Calculated properties

alpha-NaVO3 in C2/c, -1% biaxial strain parallel to (001); PBE; first-shell Na bond distance (max.): 2.675 Å; strain component in the direction normal to (001): 0.452 %